With DD-PBE0 on HSE06 geometries, we obtain for a Cr dopant on an Al site in corundum (aluminum oxide) (charge 0, spin 3/2, about C3 symmetry, nucleus: Al with 6 O at 1.85 to 1.99 Å, 2.64 Å from the atom with the most spin) an e²qQ/h of ²⁷Al of 2.87 MHz and a net unpaired spin inside the atomic Voronoi polyhedron of 0.001 electrons.

With DD-PBE0 on HSE06 geometries, we obtain for a N monovacancy in 2H-aluminum nitride (charge +2, spin 1/2, about C3v symmetry, nucleus: Al with 3 N at 1.83 to 1.84 Å, with the most spin, mean of 3 alike) an e²qQ/h of ²⁷Al of 24.3 MHz and a net unpaired spin inside the atomic Voronoi polyhedron of 0.200 electrons.